{"formula": "anhydrite II (CaO4S)", "xc": "DFT-r2SCAN", "occupation n_3p per S atom": 1.2, "S 3p-band center vs. VBM (occupied states) [eV]": -6.09, "occupation n_2p per O atom": 5.0, "O 2p-band center vs. VBM (occupied states) [eV]": -2.78}
{"formula": "cesium rubidium mercury antimonide Cs2Rb2HgSb2", "sg": "No. 166", "xc": "r²SCAN+rVV10", "Hg–Sb nearest-neighbor distance [Å]": 2.66, "Rb–Sb nearest-neighbor distance [Å]": 3.61, "Cs–Hg nearest-neighbor distance [Å]": 3.90}